First-principles data

Pt₃Si [Pm-3m, #221] was studied in vdW-DF-C09, where its electronic DOS in a window of about ±0.2 eV centered on the Fermi energy equals 0.363 states/eV per atom and its ⟨vF⟩ equals 3.226 10⁵ m/s.